First-principles data

With PBEsol, we obtain for ordered CdS0.2Te0.8 in #160 (-0.8% uniaxial strain along [1-100]) an E(ε) − E(0) of 0.261 meV/atom and a σ (uniaxial, tension positive) of -0.324 GPa. With PET-OMat-S (machine-learned potential), we obtain for InTi2C MAX phase (+2.4% biaxial strain in the (10-10) plane) an E(ε) − E(0) of 13.67 meV/atom and a mean in-plane stress (negative in compression) of 5.795 GPa. With PBEsol, we obtain for Ba2LaTaO6 in R-3 (+0.8% uniaxial strain along [1-100]) (remark: doubtful: a reported test of magnetic order or of stability may not show what is said of it) an E(ε) − E(0) of -0.802 meV/atom. Calculations on Cd2CaCs2S4 in #12 (+2.4% uniaxial strain along [100], other dimensions held) with MACE-MPA-0 (machine-learned potential) yield an E(ε) − E(0) of 2.119 meV/atom and a σ (uniaxial, tension positive) of 0.900 GPa. Calculations on AgNCO in #11 (-4.5% uniaxial strain along [100]) with r²SCAN+D3(BJ) yield an E(ε) − E(0) of 2.934 meV/atom and a σ (uniaxial, tension positive) of -1.605 GPa. With PET-OMat-S (machine-learned potential), we obtain for ZnSe (+1% uniaxial strain along [110]) an E(ε) − E(0) of 0.532 meV/atom and a σ (uniaxial, tension positive) of 0.729 GPa. With PET-OMat-S+D3(BJ) (machine-learned potential), we obtain for 1T-HfS2 (+2.4% shear strain between [1-100] and [11-20]) an E(ε) − E(0) of 2.115 meV/atom and a stress in shear of 1.322 GPa. Calculations on Ag3Cd2BiO6 in C2/m (-3% biaxial strain in the (010) plane) with HSE12 yield an E(ε) − E(0) of 20.52 meV/atom and a mean in-plane stress (negative in compression) of -7.123 GPa. With r2SCAN, we obtain for InSbF6 in C2/m (+1.5% shear strain between [100] and [010]) (remark: doubtful: the cells may differ in a second way, such as a distortion that only some of them made, so their differences needn't come from the stated change) an E(ε) − E(0) of -0.450 meV/atom. With rigid-ion Morse (force field), we obtain for ZrAl2O5 in #63 (+0.5% biaxial strain in the (001) plane) an E(ε) − E(0) of 0.599 meV/atom and a mean in-plane stress (negative in compression) of 1.705 GPa. Calculations on Sn2CdPbSe4 in #10 (-0.75% uniaxial strain along [100]) with r²SCAN+SOC yield an E(ε) − E(0) of 0.241 meV/atom and a σ (uniaxial, tension positive) of -0.389 GPa. Calculations on MoMgN2 in #194 (-4.5% biaxial strain in the (10-10) plane, other dimensions held) with AM05 yield an E(ε) − E(0) of 85.80 meV/atom and a mean in-plane stress (negative in compression) of -35.19 GPa. With r²SCAN+D3(BJ)-ATM, we obtain for Se4O9 in #148 (-3% biaxial strain in the (0001) plane) an E(ε) − E(0) of 8.579 meV/atom and a mean in-plane stress (negative in compression) of -4.464 GPa. With GFN1-xTB (tight binding), we obtain for Ga5AlP2As4 in R3 (+1.2% uniaxial strain along [1-100]) an E(ε) − E(0) of 0.869 meV/atom and a σ (uniaxial, tension positive) of 0.999 GPa. With rigid-ion Morse (force field), we obtain for LiNbO3-type TiZnO3 (+3% biaxial strain in the (0001) plane) an E(ε) − E(0) of 21.59 meV/atom and a mean in-plane stress (negative in compression) of 10.94 GPa. Calculations on CdCu2SiSSe3 in #8 (+1.6% uniaxial strain along [100]) with LDA yield an E(ε) − E(0) of 1.316 meV/atom and a σ (uniaxial, tension positive) of 1.278 GPa. With r2SCAN, we obtain for AuCuTlRbI4 in #5 (-0.5% uniaxial strain along [100]) an E(ε) − E(0) of 0.068 meV/atom and a σ (uniaxial, tension positive) of -0.106 GPa. With rVV10, we obtain for ordered GaTe0.5S0.5 in #186 (+0.8% biaxial strain in the (0001) plane) an E(ε) − E(0) of 0.945 meV/atom and a mean in-plane stress (negative in compression) of 0.691 GPa. With LDA, we obtain for ordered Rb2Se0.5Te0.5 in #166 (-2.4% biaxial strain in the (11-20) plane) an E(ε) − E(0) of 3.915 meV/atom and a mean in-plane stress (negative in compression) of -0.626 GPa. With PET-OMAD-S+D3(BJ) (machine-learned potential), we obtain for S in #20 (-1.5% biaxial strain in the (001) plane) an E(ε) − E(0) of 1.127 meV/atom and a mean in-plane stress (negative in compression) of -0.596 GPa. Calculations on Ga2BP3 in P3m1 (-1.5% biaxial strain in the (0001) plane) with PET-OMat-S (machine-learned potential) yield an E(ε) − E(0) of 4.984 meV/atom and a mean in-plane stress (negative in compression) of -3.104 GPa. Calculations on MgCdS2 in P-4m2 (-3.6% biaxial strain in the (001) plane, other dimensions held) with PBEsol yield an E(ε) − E(0) of 26.65 meV/atom and a mean in-plane stress (negative in compression) of -5.336 GPa. Calculations on 10H-ZnS (-0.75% biaxial strain in the (11-20) plane) with Stillinger-Weber (force field) yield an E(ε) − E(0) of 0.688 meV/atom and a mean in-plane stress (negative in compression) of -0.766 GPa. Calculations on Al2In2PAs3 in #115 (+2% biaxial strain in the (110) plane, other dimensions held) with PBEsol+D4 yield an E(ε) − E(0) of 8.942 meV/atom and a mean in-plane stress (negative in compression) of 2.826 GPa. Calculations on SnHgCu2S4 in #121 (-2% uniaxial strain along [110]) with vdW-DF yield an E(ε) − E(0) of 1.747 meV/atom and a σ (uniaxial, tension positive) of -1.178 GPa. Calculations on AlGaB2P4 in #6 (-2.4% biaxial strain in the (100) plane) with BLYP yield an E(ε) − E(0) of 14.90 meV/atom and a mean in-plane stress (negative in compression) of -6.114 GPa. Calculations on wolframite-type NbScO4 in #13 (+1% uniaxial strain along [001]) with r²SCAN+SOC yield an E(ε) − E(0) of 0.783 meV/atom and a σ (uniaxial, tension positive) of 2.168 GPa. With SevenNet-0 (machine-learned potential), we obtain for GaInAsSb in #99 (+1.5% biaxial strain in the (001) plane) an E(ε) − E(0) of 1.008 meV/atom and a mean in-plane stress (negative in compression) of 0.409 GPa. With PBEsol, we obtain for TlZnCsF4 in #107 (+2% uniaxial strain along [001]) an E(ε) − E(0) of 0.366 meV/atom and a σ (uniaxial, tension positive) of 0.620 GPa. With rVV10, we obtain for MoW3Se2Te6 in #156 (-1.2% uniaxial strain along [1-100]) an E(ε) − E(0) of 1.435 meV/atom and a σ (uniaxial, tension positive) of -1.534 GPa. With PBEsol, we obtain for MgAs2 in #98 (+1.8% shear strain between [110] and [001]) an E(ε) − E(0) of 0.537 meV/atom and a stress in shear of 0.405 GPa. Calculations on ZnCu2SiSSe3 in #8 (+1.6% biaxial strain in the (001) plane) with LDA yield an E(ε) − E(0) of 2.904 meV/atom and a mean in-plane stress (negative in compression) of 1.472 GPa.